DFT results

Sr4GeP4 (space group P42/nmc, no. 137) by r2SCAN+rVV10 => magnitude of C_Q(Ge) 1.46 MHz, highest Ge NQR frequency 0.244 MHz, electric field gradient V_zz at P 9.29 ×10²¹ V/m², P-site field-gradient asymmetry parameter 0.36
Ti3NbZn2 (space group P4/mmm, no. 123) by r²SCAN => magnitude of C_Q(Zn) 4.16 MHz, highest Zn NQR frequency 1.25 MHz
C12H17ClN2OS (space group P-1, no. 2) by r2SCAN+rVV10 => magnitude of C_Q(S) 36.3 MHz, highest S NQR frequency 20.4 MHz, electric field gradient V_zz at Cl 2.57 ×10²¹ V/m², Cl-site field-gradient asymmetry parameter 0.87, magnitude of C_Q(Cl) 5.08 MHz, highest Cl NQR frequency 2.84 MHz
ZrNbAl2 (space group Pnma, no. 62) by r²SCAN => magnitude of C_Q(Nb) 17.5 MHz, highest Nb NQR frequency 2.90 MHz
RbPdAsS4 (space group I4/mcm, no. 140) by r2SCAN+rVV10 => magnitude of C_Q(As) 23.8 MHz, highest As NQR frequency 11.9 MHz, electric field gradient V_zz at S 18.1 ×10²¹ V/m², S-site field-gradient asymmetry parameter 0.83, magnitude of C_Q(S) 30.3 MHz, highest S NQR frequency 16.8 MHz
LaFe9Al2 (space group P4/mbm) by r²SCAN => magnitude of C_Q(Al) 1.43 MHz, highest Al NQR frequency 0.421 MHz
Ra2NiCoS4 (space group P4mm, no. 99) by r²SCAN => magnitude of C_Q(Co) 47.6 MHz, highest Co NQR frequency 9.32 MHz
Rb2NaInBi2 (space group Ibam, no. 72) by r2SCAN+rVV10 => magnitude of C_Q(Na) 1.35 MHz, highest Na NQR frequency 0.690 MHz, electric field gradient V_zz at In 2.75 ×10²¹ V/m², In-site field-gradient asymmetry parameter 0.18, magnitude of C_Q(In) 51.3 MHz, highest In NQR frequency 8.53 MHz
BaGeTeO6 (space group P-6c2, no. 188) by r²SCAN => magnitude of C_Q(O) 6.26 MHz, highest O NQR frequency 1.71 MHz
CsRb2FeCl5 (space group I4/mcm, no. 140) by r2SCAN+U+rVV10 => magnitude of C_Q(Rb) 12.9 MHz, highest Rb NQR frequency 6.44 MHz, electric field gradient V_zz at Fe 18.1 ×10²¹ V/m², Fe-site field-gradient asymmetry parameter 0.00
Sc2Pt4InAl (space group P-3m1) by r²SCAN => magnitude of C_Q(In) 288 MHz, highest In NQR frequency 48.0 MHz, electric field gradient V_zz at Al 3.55 ×10²¹ V/m², Al-site field-gradient asymmetry parameter 0.00, magnitude of C_Q(Al) 12.6 MHz, highest Al NQR frequency 3.78 MHz
ZrRu2Si2 (space group I4/mmm) by r²SCAN => magnitude of C_Q(Ru) 62.9 MHz, highest Ru NQR frequency 18.9 MHz, electric field gradient V_zz at Si 0.78 ×10²¹ V/m², Si-site field-gradient asymmetry parameter 0.00
CrTe2I (space group C2/m, no. 12) by r2SCAN+rVV10 => magnitude of C_Q(I) 259 MHz, highest I NQR frequency 77.5 MHz
NaLiThBr6 (space group P-31c, no. 163) by r2SCAN+rVV10 => magnitude of C_Q(Li) 0.011 MHz, highest Li NQR frequency 0.005 MHz, electric field gradient V_zz at Th 4.04 ×10²¹ V/m², Th-site field-gradient asymmetry parameter 0.00, magnitude of C_Q(Th) 304 MHz, highest Th NQR frequency 91.1 MHz
In4BiTe2 (space group I41/amd, no. 141) by r2SCAN+rVV10 => magnitude of C_Q(Bi) 309 MHz, highest Bi NQR frequency 51.5 MHz, electric field gradient V_zz at Te 19.0 ×10²¹ V/m², Te-site field-gradient asymmetry parameter 0.24
ScMgAu6 (space group C2/m) by r²SCAN => magnitude of C_Q(Mg) 1.21 MHz, highest Mg NQR frequency 0.331 MHz